Simulation summary

| Formula | Space group | Theory | Result |
|---|---|---|---|
| Rh2CrSi | Cmcm, #63 | DFT (r2SCAN) | theoretical band gap E_g 0.0 eV |
| ZrCuAu2Zn2 | P-3m1 | DFT (r2SCAN) | Zr 4d contribution to N(E_F) in states per eV per Zr atom 1.96; Cu 3d contribution to N(E_F) in states per eV per Cu atom 0.11; Au 5d contribution to N(E_F) in states per eV per Au atom 0.13; Zn 3d contribution to N(E_F) in states per eV per Zn atom 0.013 |
| Sr2Ni3GaGe4 | P-4m2, #115 | DFT (r2SCAN) | L* (CIELAB colour) 75; color coordinate a* 3; yellowness (b*) 13; CIELAB chroma 14 |
| C16H11NOS2 | P-1 | r2SCAN+rVV10 | effective mass of holes at 2° to the b-axis 3.9 m₀; m_h at 18° to [100] 5.4 m₀ |